We ran r2SCAN+rVV10 on the reaction N-H* + InMe3 → N-InMe2* + CH4 (first ligand exchange) on α-cristobalite SiO2(101) functionalized with 4.9 NH2 groups per square nanometer (cell area 1.63 nm²) (remark: the surface is metastable, as it has a lower form) and found that its highest occupied level of the slab (before the step, relative to vacuum) is -5.93 eV, its lowest unoccupied level of the slab (before the step, relative to vacuum) is -0.50 eV and its change in the cell's outward dipole (at the transition state, from the surface before the step) is -0.34 e Å.

We ran B2GP-PLYP-D3(BJ)//ωB97X-D3(BJ) on the gas-phase dissociative electron attachment e⁻ + SiH3(iPr-amd) → SiH3 + iPr-amd⁻ (iPr-amd: N,N'-diisopropylacetamidinato) (remark: not checked against measurements) and found that its thermochemical threshold energy at 0 K is 1.98 eV.

We ran transition-state theory on r2SCAN+rVV10 on the reaction [C4H12NSi]* + Mo(MeCp)(CO)2(NO) → [C4H12NSi]Mo(MeCp)(CO)(NO)* + CO (Mo(MeCp)(CO)2(NO) = dicarbonyl(methylcyclopentadienyl)(nitrosyl)molybdenum) at a full inhibitor layer of bis(dimethylamino)dimethylsilane (bound by SiMe2(NMe2)2 + H* → SiC4H12N* + C2H7N; 1.8 per nm²), less one molecule per cell, on amorphous Al2O3 film surface with an areal OH density of 7.2/nm² (supercell area 1.11 nm², p_gas = 10 Pa) (remark: not checked against measurements; an unconfirmed saddle; one patch of a glass that a learned potential made; the slab has a lower form; with estimated vibrations) and found that its log10 of the net rate per site in s⁻¹, ignoring competing reactions (150 °C) is -15.7, its log10 of the net rate per site in s⁻¹, ignoring competing reactions (250 °C) is -13.1 and its log10 of the net rate per site in s⁻¹, ignoring competing reactions (350 °C) is -11.4.

We ran HSE06 on r2SCAN geometries on an O atom (neighbours Ga at 1.82 Å (which has 3 O), Zn at 1.98 Å (4 O), Zn at 2.02 Å (5 O), Zn at 2.34 Å (5 O); 3.15 Å from the defect) at an O vacancy (charge +1; the missing O was bonded to 2 Ga and 1 Zn; nearest metals Ga at 1.8 Å, Zn at 2.2 Å, Ga at 2.9 Å, Zn at 2.9 Å and Ga at 3.2 Å) in amorphous Ga-Zn oxide (Ga:Zn = 1:1) (remark: not checked against measurements; a learned potential made the glass; this form is never the stable one in HSE06) and found that its isotropic ¹⁷O hyperfine coupling is -44.1 MHz, its principal ¹⁷O hyperfine value (smallest in size) is -31.9 MHz, its principal ¹⁷O hyperfine value (middle in size) is -32.5 MHz and its principal ¹⁷O hyperfine value (largest in size) is -67.9 MHz.

We ran r2SCAN+rVV10 on isolated Au_ad on Cl:Si(100)-(2×1) (one Si–Cl bond per dimer atom) and found that its distance to the nearest Si atom (at the easiest hop's saddle) is 2.50 Å, its height above the clean surface's outermost atom (at the easiest hop's saddle) is -1.57 Å, its Bader charge (at the easiest hop's saddle) is -0.27 e and its magnitude of its Hirshfeld spin moment (at the easiest hop's saddle) is 0.32 μB.

We ran LDA on magnesium-doped Hf0.5Zr0.5O2 in the polar Pca2_1 phase, Mg on 3.12% of cation sites with compensating V_O on 1.56% of O sites ((001)-oriented film, ε = +3% (biaxial), one Zr16Hf15MgO63 special quasirandom structure, monodomain, x1 along the long cell axis, x3 along P referenced to fluorite) (remark: not checked against measurements) and found that its elastic constant C44 is 78 GPa, its elastic constant C55 is 64 GPa and its elastic constant C66 is 95 GPa.

We ran DD-PBE0 on N_O in amorphous In-Ga-Zn-O (In:Ga:Zn = 1:2:1) (O site originally coordinated by two Ga (1.84, 1.87 Å) and one Zn (2.33 Å), Fermi level at the CBM, referenced to ½N2 and ½O2) (remark: a learned potential made the glass; not checked against measurements, and a related check on crystals missed; one site in one model) and found that its formation energy (charge +1) is 6.07 eV and its formation energy (charge -1) is 3.38 eV.

When the P21/c monoclinic phase of HfO2 with Pr dopants at 12.5% of cation sites and charge-neutralizing O vacancies at 3.12% of sites (fully relaxed, single Hf28Pr4O62 SQS) is calculated with LDA (remark: not checked against measurements), the mean optical permittivity is 4.90.